| Compound | Space group | System | Theory | Remark | Result |
|---|---|---|---|---|---|
| orthorhombic perovskite LaScO₃ | - | N dopant on an O site, on the 8d position, fractional coordinates 0.2, 0.55, 0.7 | r²SCAN with HSE06 band edges | - | unpaired-spin count for q = +3 0.00; unpaired-spin count for q = +2 1; unpaired-spin count for q = +1 0.00; unpaired-spin count for q = 0 1; unpaired-spin count for q = -1 0.00 |
| SbAs₃Se₆ | P2₁/m, monoclinic | Sn dopant on an As site, Wyckoff position 2e at (0.91, 0.25, 0.15) | r²SCAN+rVV10 with HSE06 band edges | - | unpaired-spin count for q = 0 1; unpaired-spin count for q = -1 0.00 |
| Mg2Al2Se5 | P-3m1 | Mg vacancy | r²SCAN+rVV10 with HSE06 band edges | - | unpaired-spin count for q = -1 1; unpaired-spin count for q = -2 0.00 |
| X1-Lu₂SiO₅ | - | N dopant on an O site, Wyckoff position 4e at (0.29, 0.06, 0.3) | r²SCAN with HSE06 band edges | - | unpaired-spin count for q = +1 2; unpaired-spin count for q = 0 1; unpaired-spin count for q = -1 0.00 |
| Ba2MgAs2 | Cmc21 | Mg vacancy | r²SCAN+rVV10 with HSE06 band edges | - | unpaired-spin count for q = -1 1; unpaired-spin count for q = -2 0.00 |
| LiBa₂ReN₄ | P2₁/m, monoclinic | Mo dopant on a Re site | r²SCAN with HSE06 band edges | - | unpaired-spin count for q = +3 0.00; unpaired-spin count for q = +1 0.00; unpaired-spin count for q = 0 1; unpaired-spin count for q = -1 0.00 |
| Ca3AsN | Pnma | V on Ca's site, site 4c at 0.01 0.25 0.04 | r²SCAN with HSE06 band edges | - | unpaired-spin count for q = +3 0.00; unpaired-spin count for q = +2 1; unpaired-spin count for q = +1 2; unpaired-spin count for q = 0 3 |
| SrGeTeO6 | P312 | La on Sr's site | r²SCAN with HSE06 band edges | further charges may be stable | unpaired-spin count for q = +1 0.00; unpaired-spin count for q = 0 1 |
| K₂HfH₆ | P6̄2m, hexagonal | K self-interstitial | r²SCAN with HSE06 band edges | - | unpaired-spin count for q = +1 0.00; unpaired-spin count for q = 0 1 |
| macedonite (PbTiO₃) | - | interstitial Ru atom | r²SCAN with HSE06 band edges | further charges may be stable | unpaired-spin count for q = +4 4; unpaired-spin count for q = +1 1; unpaired-spin count for q = 0 0.00 |
| sphene (CaTiSiO₅) | C2/c, monoclinic | La dopant on a Ca site | r²SCAN with HSE06 band edges | further charges may be stable | unpaired-spin count for q = +1 0.00; unpaired-spin count for q = 0 1 |
| chalcopyrite CdGeAs₂ | - | O dopant on an As site | r²SCAN+rVV10 with HSE06 band edges | - | unpaired-spin count for q = +1 0.00; unpaired-spin count for q = 0 1; unpaired-spin count for q = -1 0.00 |
| Sr₃Al₂As₄ | C2/c, monoclinic | Al vacancy defect | r²SCAN+rVV10 with HSE06 band edges | further charges may be stable | unpaired-spin count for q = +3 0.00; unpaired-spin count for q = +1 0.00; unpaired-spin count for q = -1 0.00; unpaired-spin count for q = -2 1; unpaired-spin count for q = -3 0.00 |
| Y₃AlO₆ | Cmc2₁, orthorhombic | Zr dopant on an Y site, Wyckoff site 4a, x = 0, y = 0.1, z = 0 | r²SCAN with HSE06 band edges | further charges may be stable | unpaired-spin count for q = +1 0.00; unpaired-spin count for q = 0 1 |
| clinoenstatite (MgSiO₃) | - | Ni dopant on a Mg site, Wyckoff position 4e at (0.25, 0.65, 0.47) | r²SCAN with HSE06 band edges | further charges may be stable | unpaired-spin count for q = +2 0.00; unpaired-spin count for q = +1 1; unpaired-spin count for q = 0 2; unpaired-spin count for q = -2 0.00 |
| beta-Si₃N₄ | - | In dopant on a Si site | r²SCAN with HSE06 band edges | further charges may be stable | unpaired-spin count for q = 0 1; unpaired-spin count for q = -1 0.00 |